Simulation summary

Crystal & Case & Functional & Remark & Minimum segregation energy over all sites, relative to a substitutional site in bulk Ir (negative if bound) [eV] \\
\hline
Ti at the Ir(111)/bcc Ta(110) coincidence interface & interfacial solute density of one atom per 0.77 nm², 6:5 surface cells in coincidence at 19.5°, tantalum layer strained by 0.8% and -1.3% & PBEsol & not checked against measurements; an idealized interface, with no sites tried inside the Ta & 0.09 \\